Computed values

* Ta (Im-3m), neutral Ta vacancy: r2SCAN+rVV10 on rescaled r2SCAN geometries (remark: not checked against measurements) E_f 3.19 eV; vs lab value: Ta (bcc, Im-3m): vacancy formation energy = 2.8 eV
* amorphous InGaZnO4 (cooled at 270 K/ps), In atom (bonded to 5 O; 3.35 Å from the defect) at an O vacancy holding one H (charge +1; as H on metal; the missing O was bonded to 2 In and 2 Zn; nearest metals In at 1.9 Å, In at 2.4 Å, Zn at 2.8 Å, Zn at 2.8 Å and Zn at 3.0 Å): DFT-r2SCAN (remark: not checked against measurements; a learned potential made the glass; without the cell's charged background, about 0.2 eV higher per unit of positive charge; with the core hole its sign may differ) In 1s binding energy shift in the initial-state approximation, relative to the In mean in the pristine film 0.14 eV, initial-state indium 1s core-electron binding energy minus that of the same atom without the defect 0.01 eV
* 4-atom Ru cluster on the β-Si3N4(10-10) surface with NH2 and NH groups at 4.5 and 4.5 per nm², respectively, lowest-lying isomer found, unreacted with the support: HSE06+D3(BJ)//r2SCAN+rVV10 (remark: the same calculation in r2SCAN+rVV10 missed its lab check; may include a change of the surface itself; rests on an intact structure that is metastable against reacting with the surface) cluster binding energy per atom vs. separated adatoms on the surface (positive = bound) 1.65 eV
* Si-O bond breaking by aqueous F⁻ etchant in the Si(OH)3-OTi(OH)3 cluster model of Ti silicate, 3 additional explicit water molecules, 1 M etchant, associative mechanism: PBE0-D3(BJ)/SMD//B3LYP-D4 (remark: this method missed its lab check; the change with temperature is unreliable; the metal has fewer neighbors than in many solids, so may react far more easily than its film; the metal may hold too few waters; forms with a further bridge, which can be much lower, were left out) log10 of the pseudo-first-order Eyring rate constant per bond in s⁻¹ at 80 °C and 1 mol/L etchant 4.6
* GaAs (F-43m, cubic), (111) CTB, rotation-type twin, equibiaxial in-plane tensile strain of 2%, twin-to-twin separation 36 Å: TASK on r2SCAN geometries (remark: not checked against measurements) theoretical band gap of the unfaulted crystal 1.249 eV
* gas-phase dissociation ZnMe2(NMe3)⁺ → ZnMe(NMe3)⁺ + CH3: ωB97M-V//ωB97X-D3(BJ) (remark: not checked against measurements) reaction energy for dissociation at 0 K 0.34 eV
* substitutional F at a site 4.2 Å below the Ru(0001) surface: rev-vdW-DF2 (remark: this method missed its lab check on pure metals) substitution energy of F for Ru (F referenced to gas-phase HF minus ½ H2, Ru to solid Ru) 4.35 eV
* atomic Ir adsorbed on Ir(111): optB88-vdW//rev-vdW-DF2 (remark: the same calculation in rev-vdW-DF2 missed its lab check) E_f vs. bulk Ir 1.73 eV
* 4H-SiC (P63mc, hexagonal), fluorine–boron defect pair (F(i)–B(Si)), 4H polytype, charge 0, on the Si site with 4 C at 1.89 to 1.90 Å, atom: F with 1 C at 1.49 Å and 1 B at 1.52 Å, part of the defect: HSE06 ΔSCF on r2SCAN geometries (remark: such values missed their lab check, which had only other elements) F 1s binding energy minus that of fluorine substituting for carbon in charge state +1 -0.34 eV
* amorphous Al2O3 surface bearing 7.2 OH groups per nm², pyridine adsorbed, 1.11 nm² of surface per supercell: rev-vdW-DF2//r2SCAN+rVV10 (remark: not checked against measurements; includes a surface proton's move; one patch of a glass that a learned potential made; the slab has a lower form) non-dissociative adsorption energy (negative if bound) -1.34 eV
* HfO2(-111) (monoclinic, hydroxylated, 2.3 terminal OH nm⁻² + 2.3 bridging OH nm⁻²), O atom (in C2F3O2; bonded to C, and to Hf of the surface; one of 2 alike) of reacted CF3COOH (split into C2F3O2 (on Hf) and H (on O)), surface coverage 0.76 nm⁻²: HSE06 ΔSCF on r2SCAN+rVV10 geometries (remark: its lab check passed, but had no case like this; other products may be lower) O 1s core-level binding energy (CLBE, from the surface's pre-adsorption vacuum level, aligned to one measured peak) 537.69 eV, O 1s relative binding energy (substrate line set to zero) 2.50 eV
* tetragonal polymorph of Hf0.5Zr0.5O2 (P42/nmc) with titanium replacing 18.8% of the host cations, fully relaxed Hf13Zr13Ti6O64 supercell, one special quasi-random structure: DFT-r2SCAN (remark: the same calculation in r2SCAN+rVV10 missed its lab check; the tetragonal cell is distorted, and is tetragonal only on average; the cell is held, and may deform if free) ε_r^S (static, mean) 42.3, lowest principal static dielectric constant at constant strain 19.9, intermediate principal static dielectric constant at constant strain 33.5, largest principal low-frequency dielectric constant, clamped (fixed strain) 73.6
* the gas-phase reaction InH2(SH) → InH + H2S: transition-state theory on ωB97M-V//PBE0-D3(BJ) (remark: not checked against measurements) decadic logarithm of k∞ in s⁻¹ at a temperature of 200 °C -9.5, decadic logarithm of k∞ in s⁻¹ at a temperature of 300 °C -5.4, decadic logarithm of k∞ in s⁻¹ at a temperature of 400 °C -2.5
* OsZrSi (Pnma, orthorhombic), r²SCAN geometry, b < a < c setting: r2SCAN + SOC + Boltzmann transport with a constant mean free path (remark: not checked against measurements; it has a gap, or nearly one, in some functional, so may be no metal) transverse orbital magnetoresistance ratio averaged over three axes for field times mean free path of 100 T nm 3.0 %, transverse orbital magnetoresistance ratio averaged over three axes for field times mean free path of 1000 T nm 110 %, longitudinal orbital magnetoresistance Δρ/ρ at Bℓ = 100 T nm, averaged over three axes 0.36 %, longitudinal orbital magnetoresistance Δρ/ρ at Bℓ = 1000 T nm, averaged over three axes 4.7 %
* gas-phase reaction WH6 + NH3 → WH5(NH2) + H2: transition-state theory on r2SCAN-D4//PBE0-D3(BJ) (remark: not checked against measurements; the reactants first form a complex; the barrier from the reactants' complex may be much higher) common logarithm of the pseudo-unimolecular rate constant in s⁻¹ at 200 °C with the co-reactant at 100 Pa 4.5, common logarithm of the pseudo-unimolecular rate constant in s⁻¹ at 300 °C with the co-reactant at 100 Pa 4.3, common logarithm of the pseudo-unimolecular rate constant in s⁻¹ at 400 °C with the co-reactant at 100 Pa 4.1
* CF3 adsorbed on the clean, buckled-dimer Ge(100)-p(2×2) surface, adsorbed as the whole molecule, 0.78 per square nanometre: r2SCAN+rVV10 closest bonding distance of adsorbate C to surface Ge 2.02 Å, largest C-F bond length change upon adsorption 0.037 Å
* reaction (Cp)* → CHCHCHCHCH* on N/Ti-terminated TiN(100): r2SCAN+rVV10//rev-vdW-DF2 (remark: not checked against measurements) reaction energy E_rxn, non-interacting separate adsorbates 2.11 eV
* epitaxial Fe strained to the in-plane lattice of Re(0001), 3 ML: r2SCAN+rVV10 work function (WF) 4.46 eV, shortest interfacial bond length to substrate Re 2.64 Å, first-layer Bader charge per atom 0.13 e, abs(m_s) per atom in the topmost layer, Hirshfeld partitioning 3.09 Bohr magnetons, surface d-band center vs. E_F, top layer -1.29 eV
* monoclinic ZrO2, vacancy–carbon defect pair (VO–CO), charge +1, spin 1/2, on the O site with 4 Zr at a mean 2.21 Å and the O site with 3 Zr at a mean 2.09 Å, about C1 symmetry, nucleus: Zr with 5 O at 2.05 to 2.18 Å and 1 C at 2.18 Å, 2.18 Å from the atom with the most spin: DD-PBE0 on HSE06 geometries (remark: this charge is never the stable one; the isotropic part is numerically unsure by about 3 MHz; the isotropic part lacks core polarization) ⁹¹Zr isotropic hyperfine coupling constant -15.2 MHz
* TlCuSe2 (I-42d), r2SCAN structure: DFT-r2SCAN (remark: its Fermi surface is small, so slight doping could change this greatly; it has a gap, or nearly one, in some functional, so may be no metal) Sharvin conductance per unit area through the (001) plane 0.00349 ×10¹⁵ S/m², Sharvin conductance per unit area through the (100) plane 0.00440 ×10¹⁵ S/m², Sharvin conductance per unit area through the (110) plane 0.00466 ×10¹⁵ S/m², Sharvin conductance per unit area through the (101) plane 0.00442 ×10¹⁵ S/m², Sharvin conductance per unit area through the (111) plane 0.00464 ×10¹⁵ S/m²
* subsurface B interstitial at the Mo(321) stepped surface, energetically most favourable site up to 2.15 Å into the slab, at 1.8 B atoms per square nanometre: r2SCAN+rVV10 on rescaled rev-vdW-DF2 geometries (remark: the same calculation in rev-vdW-DF2 missed its lab check on pure metals) E_abs = E(host + B) − E(host) − [E(BH3, gas) − 3/2 E(H2, gas)] -0.15 eV, relative energy (on-surface boron taken as zero) 1.16 eV
* gas-phase reaction between WOCl4 and H2 yielding the addition product WH(OH)Cl4: PW6B95-D3(BJ)//ωB97X-D3(BJ) (remark: not checked against measurements) molar reaction enthalpy Δ_rH at T = 298 K 82.5 kJ/mol
* gas-phase reaction GeMe3(NH2) → GeMe2(NH2) + Me: a collision-limit estimate on ωB97M(2)//PBE0-D3(BJ) (remark: not checked against measurements) log10 of an upper bound on the high-pressure rate constant in s⁻¹ at 200 °C -18.5, log10 of an upper bound on the high-pressure rate constant in s⁻¹ at 300 °C -12.1, log10 of an upper bound on the high-pressure rate constant in s⁻¹ at 400 °C -7.6
* the gas-phase dissociative ionization e⁻ + c-Si6H12 → H11Si6 (SMILES [SiH]1[SiH2][SiH2][SiH2][SiH2][SiH2]1) + H⁺ + 2 e⁻, parent molecule: cyclohexasilane: B2GP-PLYP-D3(BJ)//ωB97X-D3(BJ) (remark: not checked against measurements) thermodynamic threshold energy at 0 K 17.09 eV
* wurtzite GaN with 12.5% Zn and 12.5% Si on the cation sublattice, fully relaxed, single Ga36Zn6Si6N48 SQS, single domain: DFT (LDA) (remark: not checked against measurements) e33 piezoelectric coefficient 0.78 C m⁻², e31 piezoelectric coefficient -0.47 C m⁻², e15 piezoelectric coefficient -0.32 C m⁻², substrate-clamped piezoelectric coefficient (e31,f) -0.67 C m⁻²
* hydroxylated α-cristobalite SiO2(101) (4.9 OH/nm², single silanols), etch step (*O)3ZrF + HF(g) + H2O(g) → (*O)2ZrF2···*OH + H2O(g) (HF adding across the Zr-O back bond, with H2O as the proton's relay; Zr in place of the reacting Si atom), simulation box with 1.63 nm² in-plane area: HSE06-D3(BJ)//r2SCAN+rVV10 (remark: not checked against measurements) energy of the separated products relative to the separated reactants -0.89 eV, E(separated products) − E(separated reactants) at the best site found -1.24 eV, relative energy of the adsorbed product state (separated reactants = 0) -1.70 eV
* the gas-phase reaction FeF2 → FeF + F: ωB97M-V//PBE0-D3(BJ) (remark: a ground state's spin is unsure) bond dissociation energy at 298 K (as an enthalpy) 564.1 kJ/mol, ΔG_rxn at 298 K and 1 bar 525 kJ/mol, ΔG_rxn at 500 K and 1 bar 498 kJ/mol, ΔG_rxn at 700 K and 1 bar 471 kJ/mol
* Si, fluorine–arsenic defect pair (F(i)–As(Si)), charge +1, spin 1/2, about Cs symmetry, nucleus: Si with 4 Si at 2.35 to 2.36 Å, 4.4 Å from the atom with the most spin: DFT-HSE06 (remark: this charge is never the stable one; probably depends on the cell's size) N↑ − N↓ in the atom's Voronoi cell 0.002 electrons, spin-up minus spin-down s occupation in the atom's PAW sphere 0.002 electrons
* non-crystalline In–Ga–Zn oxide with [In]:[Ga]:[Zn] = 1:1:4, Zn atom (bonded to 4 O; 3.75 Å from the defect) at interstitial H (charge -1; as H on metal; nearest metals Ga at 1.5 Å, Ga at 2.3 Å, Zn at 2.5 Å, Zn at 3.0 Å and Ga at 3.1 Å): DFT-r2SCAN (remark: not checked against measurements; a learned potential made the glass; usually not the lowest form at this charge; without the cell's charged background, about 0.2 eV higher per unit of positive charge; with the core hole its sign may differ) Zn 1s binding energy shift in the initial-state approximation, relative to the Zn mean in the pristine film -0.13 eV, initial-state zinc 1s core-electron binding energy minus that of the same atom without the defect 0.08 eV
* oxygen vacancy (V_O) in the vicinity of the Al2O3/Ge(001) interface, bottom Ge(001)/a-Al2O3 interface #2, 3.4 Å into the a-Al2O3, site bonded to 3 Al: DFT-r2SCAN (remark: one site in one model; shallow levels aren't counted; a nearby site is lower; a lower state of another sort isn't counted; includes a wider rearrangement of the stack; a lower structure may be missing) stable charge state throughout the Ge band gap 2 e
* amorphous In-Ga-Zn oxide (In:Ga:Zn = 4:2:3), O atom (bonded to 2 In, 1 Ga and 1 Zn; 2.93 Å from the defect) at an O vacancy holding two H (charge 0; as two H on metals; the missing O was bonded to 3 In; nearest metals In at 1.9 Å, In at 2.2 Å, In at 2.3 Å, Zn at 2.9 Å and Zn at 3.2 Å): DFT-r2SCAN (remark: not checked against measurements; a learned potential made the glass; with the core hole its sign may differ) O 1s binding energy shift in the initial-state approximation, relative to the O mean in the pristine film 0.15 eV, initial-state oxygen 1s core-electron binding energy minus that of the same atom without the defect -0.14 eV
* V replacing S in isolated single-layer 2H-MoS2: DFT-HSE06 (remark: a hybrid suits the metal reservoir poorly; not checked against measurements) defect formation energy (DFE) at q = 0 vs. V(bcc) and S(α) 2.87 eV